Calculated properties

Calculations on a free-standing 1.75 nm thick (110) film of gold (space group Fm-3m, #225) (thickness 12 ML, temperature 300 K, current direction [1-10], resolved by atomic-sphere weights) with r²SCAN yield a ballistic conductance projected onto layer 1 from the top, normalized to the total of 8.2 %, a ballistic conductance projected onto layer 2 from the top, normalized to the total of 8.5 %, a ballistic conductance projected onto layer 3 from the top, normalized to the total of 8.3 %, a ballistic conductance projected onto layer 4 from the top, normalized to the total of 8.2 %, a ballistic conductance projected onto layer 5 from the top, normalized to the total of 8.5 % and a ballistic conductance projected onto layer 6 from the top, normalized to the total of 8.3 %.

With r²SCAN, we obtain for a free-standing 0.77 nm thick (100) film of nickel monosilicide (space group Pnma, #62) (12 atomic layers thick, terminated on each side by Si 0.87 Å above the next Ni plane before relaxation, ordered top-side F adsorption at 5.4×10¹⁴ atoms/cm², [010] transport at 300 K, resolved by projection onto atom-centered spheres) a fraction of the ballistic conductance carried by layer 6 from the top (Ni) of 11.1 %, a fraction of the ballistic conductance carried by layer 7 from the top (Ni) of 10.6 %, a fraction of the ballistic conductance carried by layer 8 from the top (Si) of 2.7 %, a fraction of the ballistic conductance carried by layer 9 from the top (Si) of 3.3 %, a fraction of the ballistic conductance carried by layer 10 from the top (Ni) of 13.1 % and a fraction of the ballistic conductance carried by layer 11 from the top (Ni) of 19.4 %.

With r²SCAN, we obtain for a free-standing 2.99 nm thick (100) film of Al (space group Fm-3m) (15 atomic layers, 300 K, current along [011], by projection on atomic spheres) a ballistic conductance projected onto layer 1 from the top, normalized to the total of 7.9 %, a ballistic conductance projected onto layer 2 from the top, normalized to the total of 6.2 %, a ballistic conductance projected onto layer 3 from the top, normalized to the total of 6.9 %, a ballistic conductance projected onto layer 4 from the top, normalized to the total of 6.6 %, a ballistic conductance projected onto layer 5 from the top, normalized to the total of 6.3 % and a ballistic conductance projected onto layer 6 from the top, normalized to the total of 6.5 %.

With r²SCAN, we obtain for a free-standing 1.8 nm thick (110) film of titanium mononitride (space group Fm-3m, #225) (thickness 12 ML, temperature 300 K, current direction [1-10], resolved by atomic-sphere weights) (remark: magnetic here, unlike the bulk, perhaps spuriously; functionals differ widely on its moments) a fraction of the ballistic conductance carried by layer 1 from the top (Ti/N) of 12.2 %, a fraction of the ballistic conductance carried by layer 2 from the top (Ti/N) of 6.9 %, a fraction of the ballistic conductance carried by layer 3 from the top (Ti/N) of 6.3 %, a fraction of the ballistic conductance carried by layer 4 from the top (Ti/N) of 8.4 %, a fraction of the ballistic conductance carried by layer 5 from the top (Ti/N) of 8.4 % and a fraction of the ballistic conductance carried by layer 6 from the top (Ti/N) of 7.9 %.

With r²SCAN, we obtain for a free-standing 0.73 nm thick (111) film of Mo (space group Im-3m) (8 atomic layers, with 5.8 Cl atoms/nm² adsorbed in an ordered layer on the top face, 300 K, current along [10-1], by projection on atomic spheres) a fraction of the ballistic conductance carried by the adsorbed Cl atoms of 0.4 %, a ballistic conductance projected onto layer 1 from the top, normalized to the total of 12.9 %, a ballistic conductance projected onto layer 2 from the top, normalized to the total of 5.9 %, a ballistic conductance projected onto layer 3 from the top, normalized to the total of 13.2 %, a ballistic conductance projected onto layer 4 from the top, normalized to the total of 5.1 % and a ballistic conductance projected onto layer 5 from the top, normalized to the total of 10.2 %.

Calculations on a free-standing 2.97 nm thick (111) film of cobalt disilicide (space group Fm-3m, #225) (29 atomic layers, symmetric Si termination, as-cut d_12 = 1.53 Å to the subsurface Si layer, T = 300 K, I ∥ [10-1], atomic-sphere projection) with r²SCAN yield a fraction of the ballistic conductance carried by layer 13 from the top (Si) of 1.2 %, a fraction of the ballistic conductance carried by layer 14 from the top (Si) of 1.1 %, a fraction of the ballistic conductance carried by layer 15 from the top (Co) of 7.9 %, a fraction of the ballistic conductance carried by layer 16 from the top (Si) of 1.1 %, a fraction of the ballistic conductance carried by layer 17 from the top (Si) of 1.2 % and a fraction of the ballistic conductance carried by layer 18 from the top (Co) of 8.5 %.

With r²SCAN, we obtain for a free-standing 1.77 nm thick (001) film of niobium arsenide (space group I41md, #109) (asymmetric slab of 12 atomic layers, Nb-terminated top surface with an ordered F adlayer at 8.3 atoms/nm², T = 300 K, transport along the lower-conductance in-plane <100> direction, projected onto atomic spheres) a fraction of the ballistic conductance carried by layer 12 from the top (As) of 14.5 %.

Calculations on a free-standing 1.8 nm thick (110) film of platinum (space group Fm-3m, #225) (thickness 13 ML, temperature 300 K, current direction [1-10], resolved by atomic-sphere weights) with PBEsol yield a ballistic conductance projected onto layer 7 from the top, normalized to the total of 7.8 %.

Calculations on a free-standing 1.75 nm thick (0001) film of molybdenum phosphide (space group P-6m2, #187) (11 atomic planes, both outermost planes Mo, [11-20] transport at 300 K, from projections onto atom-centered spheres) with r²SCAN yield a fraction of the ballistic conductance carried by layer 1 from the top (Mo) of 17.2 %, a fraction of the ballistic conductance carried by layer 2 from the top (P) of 0.7 %, a fraction of the ballistic conductance carried by layer 3 from the top (Mo) of 17.9 %, a fraction of the ballistic conductance carried by layer 4 from the top (P) of 1.0 %, a fraction of the ballistic conductance carried by layer 5 from the top (Mo) of 12.8 % and a fraction of the ballistic conductance carried by layer 6 from the top (P) of 1.1 %.

Calculations on a free-standing 0.8 nm diameter [100] nanowire of tantalum arsenide (space group I41md, #109) (10-atom Ta5As5 repeat unit, axial transport at 300 K, atomic-sphere projection) with r²SCAN yield a fraction of the ballistic conductance carried by undercoordinated atoms of 83.0 %.

Calculations on a free-standing 0.49 nm thick (110) film of cobalt (space group Fm-3m, #225) (thickness 4 ML, temperature 300 K, current direction [1-10], resolved by atomic-sphere weights) with PBEsol yield a ballistic conductance projected onto layer 1 from the top, normalized to the total of 24.4 % and a ballistic conductance projected onto layer 2 from the top, normalized to the total of 25.6 %.

With r²SCAN, we obtain for a free-standing 4.97 nm thick (111) film of nickel disilicide (space group Fm-3m, #225) (atomic layers: 48, termination: Si on Ni (both surfaces), as-cut outer layer spacing: 0.78 Å, temperature: 300 K, current direction: [10-1], projection: atomic spheres) a fraction of the ballistic conductance carried by layer 37 from the top (Si) of 1.2 %, a fraction of the ballistic conductance carried by layer 38 from the top (Ni) of 4.1 %, a fraction of the ballistic conductance carried by layer 39 from the top (Si) of 1.2 %, a fraction of the ballistic conductance carried by layer 40 from the top (Si) of 1.2 %, a fraction of the ballistic conductance carried by layer 41 from the top (Ni) of 4.3 % and a fraction of the ballistic conductance carried by layer 42 from the top (Si) of 1.1 %.

With r²SCAN, we obtain for a free-standing 1.29 nm diameter [100] nanowire of nickel monoaluminide (space group Pm-3m, #221) (32-atom Al16Ni16 repeat unit, axial transport at 300 K, atomic-sphere projection) a fraction of the ballistic conductance carried by undercoordinated atoms of 72.0 %.

With r²SCAN, we obtain for a free-standing 0.62 nm thick (111) film of copper (space group Fm-3m, #225) (thickness: 3 atomic layers, top-side adsorbate: ordered Cl at 9 atoms/nm², temperature: 300 K, transport direction: [10-1], partitioning: atomic-sphere projection) (remark: the adsorbed atoms are so close that they probably repel and overlap) a fraction of the ballistic conductance carried by the adsorbed Cl atoms of 17.0 %, a ballistic conductance projected onto layer 1 from the top, normalized to the total of 25.7 %, a ballistic conductance projected onto layer 2 from the top, normalized to the total of 27.4 % and a ballistic conductance projected onto layer 3 from the top, normalized to the total of 29.9 %.

With r²SCAN, we obtain for a free-standing 0.68 nm thick (110) film of tungsten disilicide (space group I4/mmm, #139) (thickness: 3 atomic layers, top-side adsorbate: ordered Cl at 5.6 atoms/nm², temperature: 300 K, transport direction: [1-1-1], partitioning: atomic-sphere projection) (remark: magnetic here, unlike the bulk, perhaps spuriously) a fraction of the ballistic conductance carried by the adsorbed Cl atoms of 6.5 %, a fraction of the ballistic conductance carried by layer 1 from the top (W/Si) of 34.7 %, a fraction of the ballistic conductance carried by layer 2 from the top (W/Si) of 10.5 % and a fraction of the ballistic conductance carried by layer 3 from the top (W/Si) of 48.3 %.

Calculations on a free-standing 1.46 nm thick (100) film of PtAl (space group P213) (12 atomic layers, both faces Al/Pt-terminated and cut 0.92 Å above the next Al/Pt layer, 300 K, current along the more conductive in-plane <100> axis, by projection on atomic spheres) with r²SCAN yield a fraction of the ballistic conductance carried by layer 7 from the top (Al/Pt) of 6.2 %, a fraction of the ballistic conductance carried by layer 8 from the top (Al/Pt) of 7.1 %, a fraction of the ballistic conductance carried by layer 9 from the top (Al/Pt) of 8.3 %, a fraction of the ballistic conductance carried by layer 10 from the top (Al/Pt) of 8.0 %, a fraction of the ballistic conductance carried by layer 11 from the top (Al/Pt) of 12.1 % and a fraction of the ballistic conductance carried by layer 12 from the top (Al/Pt) of 11.8 %.

Calculations on a free-standing 1.06 nm thick (110) film of IrAl (space group Pm-3m, #221) (thickness: 5 atomic layers, top-side adsorbate: ordered F at 7.9 atoms/nm², temperature: 300 K, transport direction: [001], partitioning: atomic-sphere projection) with r²SCAN yield a fraction of the ballistic conductance carried by the adsorbed F atoms of 1.3 %, a fraction of the ballistic conductance carried by layer 1 from the top (Al/Ir) of 19.9 %, a fraction of the ballistic conductance carried by layer 2 from the top (Al/Ir) of 17.9 %, a fraction of the ballistic conductance carried by layer 3 from the top (Al/Ir) of 13.7 %, a fraction of the ballistic conductance carried by layer 4 from the top (Al/Ir) of 18.5 % and a fraction of the ballistic conductance carried by layer 5 from the top (Al/Ir) of 28.6 %.

Calculations on a free-standing 0.62 nm diameter [0001] nanowire of tantalum mononitride (space group P-6m2, #187) (8-atom Ta4N4 repeat unit, axial transport at 300 K, atomic-sphere projection) with r²SCAN (remark: partly reconstructed from the ideal cut; magnetic here, unlike the bulk, perhaps spuriously) yield a fraction of the ballistic conductance carried by undercoordinated atoms of 69.0 %.

Calculations on a free-standing 0.45 nm thick (100) film of ruthenium aluminide (space group Pm-3m, #221) (3 atomic planes, both outermost planes Al, [010] transport at 300 K, from projections onto atom-centered spheres) with r²SCAN (remark: magnetic here, unlike the bulk, perhaps spuriously) yield a fraction of the ballistic conductance carried by layer 1 from the top (Al) of 14.6 % and a fraction of the ballistic conductance carried by layer 2 from the top (Ru) of 70.8 %.

Calculations on a free-standing 1.55 nm diameter [110] nanowire of scandium trialuminide (space group Pm-3m, #221) (64-atom Al48Sc16 repeat unit, axial transport at 300 K, atomic-sphere projection) with r²SCAN yield a fraction of the ballistic conductance carried by undercoordinated atoms of 66.0 %.

With PBEsol, we obtain for a free-standing 1.74 nm diameter [100] nanowire of CoAl (space group Pm-3m) (60 atoms per repeat, as Al30Co30, 300 K, current along the wire, by projection on atomic spheres) (remark: the k-mesh may miscount a channel) a fraction of the ballistic conductance carried by undercoordinated atoms of 64.0 %.

With r²SCAN, we obtain for a free-standing 0.75 nm diameter [010] nanowire of rhodium silicide (space group Pnma, #62) (10-atom Rh5Si5 repeat unit, axial transport at 300 K, atomic-sphere projection) (remark: magnetic here, unlike the bulk, perhaps spuriously; functionals differ widely on its moments; its moments gain little, and may vanish with more k-points) a fraction of the ballistic conductance carried by undercoordinated atoms of 85.0 %.

With r²SCAN, we obtain for a free-standing 1.95 nm thick (001) film of molybdenum disilicide (space group I4/mmm, #139) (atomic layers: 15, termination: Si on Mo (both surfaces), as-cut outer layer spacing: 1.29 Å, temperature: 300 K, current direction: [010], projection: atomic spheres) a fraction of the ballistic conductance carried by layer 7 from the top (Si) of 0.4 % and a fraction of the ballistic conductance carried by layer 8 from the top (Mo) of 9.2 %.

Calculations on a free-standing 1.16 nm thick (100) film of tantalum phosphide (space group I41md, #109) (thickness 7 ML, temperature 300 K, current direction [010], resolved by atomic-sphere weights) with r²SCAN (remark: magnetic here, unlike the bulk, perhaps spuriously) yield a fraction of the ballistic conductance carried by layer 1 from the top (Ta/P) of 20.9 %, a fraction of the ballistic conductance carried by layer 2 from the top (Ta/P) of 12.1 %, a fraction of the ballistic conductance carried by layer 3 from the top (Ta/P) of 13.2 %, a fraction of the ballistic conductance carried by layer 4 from the top (Ta/P) of 7.7 %, a fraction of the ballistic conductance carried by layer 5 from the top (Ta/P) of 13.2 % and a fraction of the ballistic conductance carried by layer 6 from the top (Ta/P) of 12.1 %.